DFT results

Within HSEsol, the (110) surface of Rb2VF2Cl4 (space group C2/m) (16.8 Å film) is found to have a calculated energy gap of 3.1 eV.
Within hybrid DFT (HSE06), neutral Pt_W in PtRuW2 (space group I4/mmm) (32 atoms per supercell) is found to have an average DOS within approximately ±0.4 eV of the Fermi level of 0.358 states/eV per atom.
Co_Ge in rutile germania (1 out of 8) was studied in DD-RSH-CAM, where its calculated E_LUMO − E_HOMO equals 3.042 eV, its net spin magnetic moment per cell equals 1 Bohr magnetons and its max. atomic spin moment m_s equals 1.506 Bohr magnetons.
Ni substituting for Fe in D019 Fe3Ge (space group P63/mmc) (8.33% Ni) was studied in MS0, where its average DOS within approximately ±0.4 eV of the Fermi level equals 0.573 states/eV per atom, its spin polarisation near the Fermi level equals -10.36 %, its net spin magnetic moment per cell equals 26.36 Bohr magnetons and its max. atomic spin moment m_s equals 2.530 Bohr magnetons.
Within DFT (r2SCAN), a HfPo(10-10) slab (space group P6_3/mmc) (film 6.4 angstroms in thickness) is found to have an E_vac − E_CBM of 3.6 eV.
Within PET-OMat-S (machine-learned potential), Ni2CoW (space group I4/mmm) is found to have a lowest zone-center optical phonon frequency (negative if imaginary) of 158.1 cm^-1.
Within vdW-DF3-opt2, Sb2H8IBr (space group P4mm) is found to have a compression modulus of 19 GPa.
an AgZrHf(110) slab (space group P4/mmm) (film 6.8 angstroms in thickness) was studied in DFT (LDA) (remark: doubtful: it includes the strain energy of another functional's geometry), where its surface energy per unit area equals 2.2 J/m2.
Within DFT (r2SCAN), the (100) surface of Sr3Al2Sn2 (space group Immm) (8.9 Å film) is found to have an average DOS within approximately ±0.2 eV of the Fermi level of 0.688 states/eV per atom.
The (010) surface of BaPd2SnSb (space group P21/m) (4.7 Å film) was studied in WC, where its calculated energy gap equals 0.0 eV.
Within BEEF-vdW, a MnTaTi(100) slab (space group I4mm) (film 10.6 angstroms in thickness) (remark: doubtful: it includes the strain energy of another functional's geometry) is found to have a surface energy per unit area of 2.5 J/m2.
AuAgO3 (space group Cc) was studied in DFT (PBEsol), where its volume per atom equals 13 A^3/atom.
The (010) surface of Ba2IrPdIn4 (space group Amm2) (11.3 Å film) was studied in r²SCAN+SOC, where its average DOS within approximately ±0.2 eV of the Fermi level equals 0.572 states/eV per atom.
A nanosheet of TaSe2H (space group R3m) (2-layer slab) was studied in HSE12s, where its IP equals 6.3 eV.
Within hybrid DFT (HSE06), Cu_Fe in Fe2Nb (space group Fd-3m) (1 out of 16) is found to have an average DOS within approximately ±0.4 eV of the Fermi level of 0.696 states/eV per atom, a spin polarisation near the Fermi level of 31.85 % and a max. atomic spin moment m_s of 2.890 Bohr magnetons.
Co3RuNb2 (space group P6_3/mmc) was studied in DFT (r2SCAN), where its lattice parameter a equals 4.764 Å, its c-axis length equals 8.246 Å, its calculated density equals 9.500 g/cc, its mean NN distance equals 2.508 Å and its shortest interatomic contact equals 2.311 Å.
NbIr5Ga4 (space group P4/mmm) was studied in DFT (PBEsol), where its volume per atom equals 14 A^3/atom.
A (001)-oriented surface of thallium nickelate (TlNiO3) (space group Pnma) (film 10.4 angstroms in thickness) was studied in DFT (r2SCAN), where its work function equals 6.1 eV.
Within hybrid DFT (HSE06), AlInPAs (space group I2_12_12_1) is found to have a calculated largest gap near E_F of 2.027 eV and a calculated E_LUMO − E_HOMO of 2.027 eV.
LuScMn2Fe2C4 (space group C2) was studied in SOGGA11, where its formation enthalpy equals -0.5 eV per atom.
Ti2Cu4Ag4SeS7 (space group Cm) (large pair separation) was studied in r²SCAN+D3(BJ)-ATM+SOC (remark: doubtful: it includes the strain energy of another functional's geometry), where its energy of the pair relative to the two isolated defects equals -0.004 eV.
Within MACE-MPA-0 (machine-learned potential), Mg_Zn in ZnBa2Si3 (space group Fmmm) (1 out of 4) is found to have a substitutional energy of 0.4 eV.
CaNi2Pd2Ga6 (space group Amm2) was studied in hybrid DFT (HSE06), where its average DOS within approximately ±0.4 eV of the Fermi level equals 0.300 states/eV per atom and its mixing energy relative to CaPd4Ga6 and CaNi4Ga6 in the P-6m2 structure equals -6.031 meV per atom.
Within MACE-MPA-0 (machine-learned potential), neutral v_Ga (14-fold site) in Ga3Co5 (space group Cmmm) (supercell size: 32 atoms, chemical potential limit: Co-rich) is found to have a formation enthalpy of 1.9 eV.